Computed values

According to r2SCAN meta-GGA, Cu2Ni4Co (C2/m, #12) has a formation energy of 0.04 eV per atom.
According to HSE06 hybrid DFT, CdCs2GeO4 (I-4, #82) has a formation energy of -1.61 eV per atom.
At the r²SCAN+rVV10 level, Ti5Sb3 (I4/mcm, #140) shows a formation energy of -0.55 eV per atom.
At the PET-OMAD-S (machine-learned potential) level, PdTiSi (Pnma, #62) shows a formation energy of -0.92 eV per atom.
According to r²SCAN+D3(BJ), Al2SnI4Br2 (P1) has a formation energy of -0.95 eV per atom.
According to r²SCAN+rVV10, an isolated sheet of CaGe2As2 (R-3m, #166) (1 layer) has a formation energy of -0.36 eV per atom.
At the DFT (PBEsol) level, CuRhCa3 (Pmmn, #59) shows a formation energy of -0.19 eV per atom.
At the DFT-LDA level, SnGe3O4 (P1, #1) (remark: doubtful: it includes the strain energy of another functional's geometry) shows a formation energy of -1.39 eV per atom.
At the PET-OMAD-S (machine-learned potential) level, BiNa2Cs (P-3m1, #164) shows a formation energy of -0.40 eV per atom.
According to HSE06 hybrid DFT, AuIn3 (Fm-3m, #225) (remark: doubtful: it includes the strain energy of another functional's geometry) has a formation energy of 0.05 eV per atom.
According to optB88-vdW, PdBr3 (C2/m, #12) has a formation energy of -0.58 eV per atom.
According to optB88-vdW, Sn4SeSTe2 (Pm) has a formation energy of -0.43 eV per atom.
At the PET-OMat-S (machine-learned potential) level, MnTl2Cl6 (Fm-3m, #225) shows a formation energy of -1.19 eV per atom.
At the WC level, AgNiZr4 (P4/mcc, #124) (remark: doubtful: it includes the strain energy of another functional's geometry) shows a formation energy of -0.17 eV per atom.
According to r2SCAN meta-GGA, HgAg2SiOTe3 (Cm, #8) has a formation energy of -0.39 eV per atom.
According to r²SCAN-L, SnPb5SeTe3S2 (Pm) (remark: doubtful: it includes the strain energy of another functional's geometry) has a formation energy of -0.52 eV per atom.
At the HSE06 hybrid DFT level, GaAgSc2 (P4/mmm, #123) (remark: doubtful: it includes the strain energy of another functional's geometry) shows a formation energy of -0.49 eV per atom.
At the HSE06 hybrid DFT level, Al2GaP2As (I-4m2, #119) (remark: doubtful: it includes the strain energy of another functional's geometry) shows a formation energy of -0.62 eV per atom.
According to MACE-MPA-0 (machine-learned potential), Mn3SiC (I4/mcm, #140) has a formation energy of -0.28 eV per atom.
At the r²SCAN+rVV10 level, In2Al3P3Sb2 (Imm2, #44) (remark: doubtful: it includes the strain energy of another functional's geometry) shows a formation energy of -0.38 eV per atom.
According to PET-MAD-S 1.6 (machine-learned potential), HfTi3Ga2Si4 (Cm) has a formation energy of -0.53 eV per atom.
According to DFT (PBEsol), Ni4YSb2 (P42/mnm, #136) has a formation energy of -0.45 eV per atom.
According to rVV10, an isolated sheet of GaIn7Se8 (R3m, #160) (1 layer) has a formation energy of -0.41 eV per atom.
At the r2SCAN meta-GGA level, In4S3Se3 (C2) shows a formation energy of -0.70 eV per atom.
According to DFT (PBEsol), Ag5Pt3 (Cmmm, #65) has a formation energy of 0.04 eV per atom.
According to SCAN+rVV10, Ga2Te4Se (C2/m, #12) (remark: doubtful: the cell isn't fully relaxed) has a formation energy of -0.20 eV per atom.
According to mBEEF, AlFeCr2 (F-43m, #216) (remark: doubtful: it includes the strain energy of another functional's geometry) has a formation energy of -0.02 eV per atom.
According to HSE06 hybrid DFT, Zr3NbGa2C2 (P3m1) (remark: doubtful: it includes the strain energy of another functional's geometry) has a formation energy of -0.82 eV per atom.
At the DFT (PBEsol) level, Bi3SbTe6 (P21/m, #11) shows a formation energy of -0.15 eV per atom.
At the PBEsol+D3(BJ) level, BiBaLi (P63/mmc, #194) (remark: doubtful: it includes the strain energy of another functional's geometry) shows a formation energy of -0.88 eV per atom.
According to GAM, PdPt2Ge4 (R-3m, #166) (remark: doubtful: it includes the strain energy of another functional's geometry) has a formation energy of -0.21 eV per atom.
At the HSE06 hybrid DFT level, Cu2Ag2TeO6 (C2/m, #12) (remark: not the ground state) shows a formation energy of -0.66 eV per atom.